HSE06 gives the hexagonal Ga$_2$Cu$_4$ZrSc (11$\bar{2}$0) surface (P$\bar{6}$m2) (d$_{slab}$ = 8.3 Å) (remark: doubtful: it includes the strain energy of another functional's geometry) a surface energy of 1.8 J m-2.
HSE06 predicts that the trigonal W$_3$V$_4$Ti$_2$ (0001) surface (P$\bar{3}$m1) (d$_{slab}$ = 8.0 Å) (remark: doubtful: it includes the strain energy of another functional's geometry) has a surface energy of 3.0 J m-2.
r²SCAN predicts that the trigonal Cu$_4$Ag$_5$ (10$\bar{1}$0) surface (P31m) (d$_{slab}$ = 16.5 Å) has a surface energy of 1.1 J m-2.
PBEsol gives the tetragonal Sn$_2$AuLi$_2$ (001) surface (I4$_1$/amd) (d$_{slab}$ = 14.7 Å) a surface energy of 1.0 J m-2.
vdW-DF3-opt2 predicts that the hexagonal BaLiP (11$\bar{2}$0) surface (P6$_3$/mmc) (d$_{slab}$ = 11.2 Å) (remark: doubtful: it includes the strain energy of another functional's geometry) has a surface energy of 0.9 J m-2.
BLYP gives the orthorhombic BiSnAu$_2$ (100) surface (Pmmn) (d$_{slab}$ = 11.0 Å) (remark: doubtful: it includes the strain energy of another functional's geometry) a surface energy of 0.3 J m-2.
r²SCAN gives the hexagonal AlAuHf (11$\bar{2}$0) surface (P6$_3$/mmc) (d$_{slab}$ = 6.7 Å) a surface energy of 1.8 J m-2.
PBEsol predicts that the rhombohedral Zn$_3$La$_2$Mg$_3$ (11$\bar{2}$0) surface (R3m) (d$_{slab}$ = 7.5 Å) has a surface energy of 1.0 J m-2.
HISS gives the orthorhombic Zn$_2$MgTe$_3$ (110) surface (C222$_1$) (d$_{slab}$ = 5.9 Å) (remark: doubtful: it includes the strain energy of another functional's geometry) a surface energy of 0.4 J m-2.
BEEF-vdW predicts that the tetragonal CuSr$_2$O$_2$ClI (100) surface (I4mm) (d$_{slab}$ = 7.9 Å) (remark: doubtful: it includes the strain energy of another functional's geometry) has a surface energy of 0.7 J m-2.
TM gives the orthorhombic Ni$_2$CoMo (001) surface (Cmcm) (d$_{slab}$ = 8.3 Å) (remark: doubtful: it includes the strain energy of another functional's geometry) a surface energy of 2.9 J m-2.
WC gives the tetragonal Rh$_4$WMg$_3$ (100) surface (I4/mmm) (d$_{slab}$ = 10.9 Å) (remark: doubtful: it includes the strain energy of another functional's geometry) a surface energy of 2.1 J m-2.
PET-OMat-S (machine-learned potential) predicts that the pyrite-type SiN$_2$ (001) surface (d$_{slab}$ = 4.4 Å) has a surface energy of 2.0 J m-2.
optB86b-vdW gives the orthorhombic Ru$_5$Nb (100) surface (Cmmm) (d$_{slab}$ = 5.7 Å) (remark: doubtful: it includes the strain energy of another functional's geometry) a surface energy of 3.4 J m-2.
MS-B86bl predicts that the tetragonal Pd$_5$Rh (101) surface (P4/mmm) (d$_{slab}$ = 10.6 Å) (remark: doubtful: it includes the strain energy of another functional's geometry) has a surface energy of 1.8 J m-2.
r²SCAN+SOC predicts that the (11-20) surface of RhPd (P3m1) (9.5 Å film) (remark: doubtful: it includes the strain energy of another functional's geometry) has a surface energy of 2.1 J m-2.
HSE03 gives the (100) surface of Ca2Ni2Zn (Immm) (4.1 Å film) (remark: doubtful: it includes the strain energy of another functional's geometry) a surface energy of 0.8 J m-2.
PBEsol predicts that the cubic RhPSe (001) surface (P2$_1$3) (d$_{slab}$ = 11.6 Å) has a surface energy of 1.3 J m-2.
PET-OMat-S (machine-learned potential) predicts that the rhombohedral AgAuPdLa (11$\bar{2}$0) surface (R3m) (d$_{slab}$ = 4.6 Å) has a surface energy of 0.8 J m-2.
PET-MAD-S 1.6 (machine-learned potential) gives the Hf$_2$CSe MAX phase (11$\bar{2}$0) surface (d$_{slab}$ = 5.1 Å) a surface energy of 2.2 J m-2.
PET-OMat-S (machine-learned potential) gives the (001) surface of MoCo8 (I4/mmm) (5.2 Å film) a surface energy of 2.7 J m-2.
PBEsol predicts that the (010) surface of MgRh2Zn3 (P21/m) (6.0 Å film) has a surface energy of 1.7 J m-2.
HSE06 predicts that the (100) surface of TiCo2NiSi2 (Pmn21) (5.4 Å film) (remark: doubtful: it includes the strain energy of another functional's geometry) has a surface energy of 2.4 J m-2.
HSE06 predicts that the hexagonal CuNiSrSi (11$\bar{2}$0) surface (P$\bar{6}$m2) (d$_{slab}$ = 6.1 Å) (remark: doubtful: it includes the strain energy of another functional's geometry) has a surface energy of 1.2 J m-2.
PET-OMat-S (machine-learned potential) gives the tetragonal ScBaSi (101) surface (P4/nmm) (d$_{slab}$ = 8.0 Å) a surface energy of 0.7 J m-2.
PBEsol gives the hexagonal Ti$_2$ZrHf$_6$ (10$\bar{1}$0) surface (P6/mmm) (d$_{slab}$ = 4.2 Å) a surface energy of 2.2 J m-2.
LDA predicts that the tetragonal Pt$_4$Mo (100) surface (I4/m) (d$_{slab}$ = 15.5 Å) (remark: doubtful: it includes the strain energy of another functional's geometry) has a surface energy of 3.0 J m-2.
PBEsol predicts that the (110) surface of monoclinic ZrO$_2$ (zirconia) (C2/m) (d$_{slab}$ = 9.0 Å) has a surface energy of 0.8 J m-2. In the lab, ZrO2 (amorphous) shows a mean surface energy of 0.7 J/m² (surface enthalpy, derived from calorimetric data).
PBEsol gives the monoclinic Ta$_5$Ti (010) surface (P2$_1$/m) (d$_{slab}$ = 9.2 Å) a surface energy of 2.5 J m-2.
LDA gives the (100) surface of V2HfMoO8 (Cmm2) (9.8 Å film) (remark: doubtful: it includes the strain energy of another functional's geometry) a surface energy of 1.2 J m-2.
PET-MAD-S 1.6 (machine-learned potential) predicts that the tetragonal Ag$_2$CaSr (110) surface (P4/mmm) (d$_{slab}$ = 5.3 Å) has a surface energy of 0.6 J m-2.
PBEsol gives the monoclinic CuIrSrO$_5$ (010) surface (C2/c) (d$_{slab}$ = 9.4 Å) (remark: doubtful) a surface energy of 1.1 J m-2.